[DFT-LDA] BaSrHgBi2 [P3m1] (remark: doubtful): DOS near EF (about ±0.2 eV) = 0.142 states/eV per atom
[r²SCAN+rVV10] ZrHfTi₂O₈ [P1̄, No. 2] (remark: doubtful: it includes the strain energy of another functional's geometry): ΔEf = -3.61 eV/atom